Calculated properties

Calculations on Ca4Au2N in I4/mmm with r2SCAN meta-GGA yield a bare conduction-electron plasma energy E_p of 2.90 eV, a lowest bare plasma energy over all polarisations of 2.53 eV, a position of the lowest plasmon resonance of 2.72 eV, a width of the transparency window above the plasmon of 0.00 eV, a Q_LSP (−ε′/ε″) at 633 nm of 0.07 and an α_s (opaque sample) of 51 %. With r2SCAN meta-GGA, we obtain for Mo3ReBe8 in P3m1 a bare conduction-electron plasma energy E_p of 4.04 eV, a lowest bare plasma energy over all polarisations of 3.80 eV, a position of the lowest plasmon resonance of 8.29 eV, an α_s (opaque sample) of 40 %, a daylight transmittance of a 10 nm film of 15 % and a spectral width of the indefinite-permittivity range of 0.00 eV. With r2SCAN meta-GGA, we obtain for Y2MnAg in P4/mmm a bare conduction-electron plasma energy E_p of 4.33 eV, a lowest bare plasma energy over all polarisations of 4.27 eV, a position of the lowest plasmon resonance of 11.70 eV, a Q_LSP (−ε′/ε″) at 633 nm of 0.65, an α_s (opaque sample) of 42 % and a daylight transmittance of a 10 nm film of 48 %. With r2SCAN meta-GGA, we obtain for Hf4CuGaC2 in P-6m2 a bare conduction-electron plasma energy E_p of 3.67 eV, a lowest bare plasma energy over all polarisations of 2.29 eV, a position of the lowest plasmon resonance of 17.69 eV, a Q_LSP (−ε′/ε″) at 633 nm of 0.07, an α_s (opaque sample) of 46 % and a daylight transmittance of a 10 nm film of 40 %. Calculations on La2RuIr3Sb4 in P-4m2 with r2SCAN meta-GGA yield a bare conduction-electron plasma energy E_p of 3.23 eV, a lowest bare plasma energy over all polarisations of 2.18 eV, a position of the lowest plasmon resonance of 16.20 eV, an α_s (opaque sample) of 51 %, a daylight transmittance of a 10 nm film of 28 % and a spectral width of the indefinite-permittivity range of 0.00 eV. With r2SCAN meta-GGA, we obtain for Ca2InAl in P4/mmm a bare conduction-electron plasma energy E_p of 6.14 eV, a position of the lowest plasmon resonance of 11.61 eV, a Q_LSP (−ε′/ε″) at 633 nm of 0.54, an α_s (opaque sample) of 35 %, a daylight transmittance of a 10 nm film of 31 % and a spectral width of the indefinite-permittivity range of 0.00 eV. Calculations on La3Pt3Zn in Cmcm with r2SCAN meta-GGA yield a bare conduction-electron plasma energy E_p of 3.04 eV, a lowest bare plasma energy over all polarisations of 2.40 eV, a position of the lowest plasmon resonance of 11.66 eV, a Q_LSP (−ε′/ε″) at 633 nm of 0.41, an α_s (opaque sample) of 41 % and a daylight transmittance of a 10 nm film of 34 %. Calculations on V6W5Ge in Immm with r2SCAN meta-GGA yield a bare conduction-electron plasma energy E_p of 3.83 eV, a lowest bare plasma energy over all polarisations of 3.54 eV, a position of the lowest plasmon resonance of 23.08 eV, an α_s (opaque sample) of 38 %, a daylight transmittance of a 10 nm film of 18 % and a spectral width of the indefinite-permittivity range of 0.00 eV.